Calculated properties

Crystal	System	Theory	Result
AlF2(H2O)3-F in water	initial state, bond at the dash not yet attacked	ωB97M-V/SMD//B3LYP-D4	Wiberg bond order (WBO) of the aluminum–fluorine bond to the leaving group 0.47; charge of the central Al in Knizia's intrinsic atomic orbital scheme 1.55 e; IAO-derived partial atomic charge on the F being displaced -0.71 e; highest occupied orbital eigenvalue ε_H -11.857 eV; lowest unoccupied MO energy (orbital may be spatially diffuse) 0.502 eV
intermediate in the aqueous cleavage of the Al-F bond of AlF2(H2O)3-F by HF	3 further explicit waters, etchant at 1 mol/L, a path on which the metal first binds the new group; at this point: with the bond whole and a new group other than water on the metal	ωB97M-V/SMD//B3LYP-D4	Wiberg bond order (WBO) of the aluminum–fluorine bond to the leaving group 0.48; charge of the central Al in Knizia's intrinsic atomic orbital scheme 1.60 e; IAO-derived partial atomic charge on the F being displaced -0.64 e
aqueous [AlF(H2O)4-F]⁺	before any attack on the bond shown by the dash	ωB97M-V/SMD//B3LYP-D4	Wiberg bond order (WBO) of the aluminum–fluorine bond to the leaving group 0.48; charge of the central Al in Knizia's intrinsic atomic orbital scheme 1.57 e; IAO-derived partial atomic charge on the F being displaced -0.70 e; highest occupied orbital eigenvalue ε_H -12.397 eV; lowest unoccupied MO energy (orbital may be spatially diffuse) 0.394 eV